Simulation summary

Within PBE, Li4NCl (R-3m, No. 166) is found to have a computed smallest direct gap of 1.797 eV.
L12 TiPt3 (Pm-3m) (on the lattice of VPt3) was studied in r²SCAN, where its density of states within about 0.2 eV of the Fermi level equals 0.349 states/eV per atom, its mean Fermi velocity equals 2.885 10⁵ m/s, its shear modulus (Hill average) equals 126.7 GPa, its Young's modulus (Hill average) equals 330.5 GPa, its elastic constant C11 equals 402.5 GPa and its elastic constant C12 equals 220.5 GPa.
Cd2SSe (P4/mmm, No. 123) (6 GPa) was studied in r²SCAN, where its computed band gap equals 0.0 eV.
FeGe2Te2Se (P1, No. 1) was studied in LDA (remark: not the ground state), where its net moment equals 0.5 μB per atom.